formula; system; theory; remark; height of O relative to the top atomic plane of the clean surface [Å]; shortest d(O–Ir) [Å]; interatomic distance between O and the closest other O [Å]; r(O···O) to the closest other O in the layer [Å]; O Bader charge [e]
TS for inward diffusion of O into the stepped Ir(211) surface; the most weakly bound atom of an adsorbed layer of 5.5 O atoms/nm² (4 per cell), with the others left on the surface, between its most stable site on the surface and that up to 2.15 Å deep; rev-vdW-DF2; "the highest saddle may be that of a move along the surface; the saddle leads to a state with a displaced host atom"; -0.30; 2.01; 2.37; 2.37; -0.81